Calculated properties

formula	system	functional	remark	CQ(¹⁴N) [MHz]
2H-aluminum nitride	(Li_Al + v_N) complex, charge -2, spin 1/2, about Cs symmetry, nucleus: N with 4 Al at 1.88 to 1.90 Å, 1.9 Å from the atom with the most spin	r2SCAN on HSE06 geometries	the sign means little, as η is near 1	0.09